DFT-r2SCAN gives tetragonal OsRu3Si2 in P4/mmm a net magnetic moment of 0.00 μB per atom.

DFT-r2SCAN gives Na3Al2(PO4)3 in C2/c a net magnetic moment of 0.00 μB per atom.

DFT-r2SCAN gives tetragonal VO5P in P4/nmm a net magnetic moment of 0.00 μB per atom.

r2SCAN+rVV10 predicts that rhombohedral SnGa2InAu2 in R3m has a net magnetic moment of 0.00 μB per atom.

r2SCAN+rVV10 predicts that orthorhombic Sn2BaIF5 in Pmma has a net magnetic moment of 0.00 μB per atom.

r2SCAN+U predicts that rhombohedral MnNi2KO6 in R-3 has a net magnetic moment of 0.00 μB per atom.

DFT-HSE06 predicts that rhombohedral AgYO2 in R-3m has a net magnetic moment of 0.00 μB per atom.

DFT-r2SCAN gives ZrCu2 in I4/mmm a net magnetic moment of 0.00 μB per atom.

DFT-r2SCAN predicts that TiMnIrSi in F-43m has a net magnetic moment of 0.00 μB per atom.

DFT-r2SCAN predicts that D022 Ni3V has a net magnetic moment of 0.00 μB per atom.

r2SCAN+rVV10 predicts that rhombohedral Sn3Te4 in R-3m has a net magnetic moment of 0.00 μB per atom.

r2SCAN+rVV10 predicts that orthorhombic PaAgTe3 in Cmcm has a net magnetic moment of 0.00 μB per atom.